Simulation summary

With ωB97X-D3(BJ), we obtain for the gas-phase protolysis Co(EtCp)2 + HI → Co(EtCp)I + EtCpH (EtCpH: 1-ethylcyclopentadiene) a length of the newly formed Co–I bond in the first product of 2.44 Å, a BO_Mayer(Co–I) of the new bond in product 1 of 1.11, a net atomic charge of Co in the first product by Hirshfeld partitioning of 0.26 e, a r(H–C) for the bond formed in the second product of 1.11 Å and a Mayer bond order of the second product's new hydrogen–carbon bond of 0.92.
With r²SCAN, we obtain for a Ga atom (with a share of the trapped electrons; neighbours O at 1.90, 1.95 and 1.97 Å; nearest metal Ga at 2.46 Å; 1.67 Å from the defect) at an O vacancy (charge 0; the missing O was bonded to 3 Ga; nearest metals Ga at 1.4 Å, Ga at 1.7 Å, Ga at 2.0 Å, Ga at 3.3 Å and Ga at 3.7 Å) in amorphous In-Ga-Zn-O (In:Ga:Zn = 1:4:1) (remark: not checked against measurements; a learned potential made the glass; includes a lasting rearrangement of the glass; with the core hole its sign may differ) an initial-state Ga 1s binding energy relative to the average for gallium in the defect-free film of 0.53 eV and an initial-state ΔBE(Ga 1s) vs. the same atom without the defect of 0.76 eV.